Computed values

Task: estimate the r²SCAN result for Ag2ZnSi4H3I3 (P-1).
Answer: magnetic moment per atom 0.00 μB per atom

Q: What does HSE06 give for HfHgCuNaO$_4$ (P2/m)?
A: The theoretical band gap is 3.24 eV.

Task: estimate the r2SCAN+rVV10 result for ZnCdMg$_4$Te$_2$Se$_4$ (P2$_1$).
Answer: heat of formation -1.11 eV per atom

Q: What does r²SCAN give for Mg2Zn(CN2)3 (R-3c)?
A: The cell volume per atom is 10.8 Å^3/atom.

Q: What does r²SCAN give for Al$_2$Tl$_2$Cd$_2$Ti$_9$C$_5$ (R3m)?
A: The bulk modulus B$_0$ is 129 GPa.

Task: estimate the r2SCAN+rVV10 result for lithium aluminum telluride (LiAlTe$_2$) (Pna2$_1$).
Answer: theoretical density 4.03 g/cc and cohesive energy 3.42 eV per atom

Q: What does HSE06 give for Y2Ge2Te5 (P-3m1)?
A: The theoretical band gap is 1.33 eV.

Q: What does HSE06 give for B$_7$C$_2$N$_7$ (Cm)?
A: The theoretical band gap is 3.19 eV.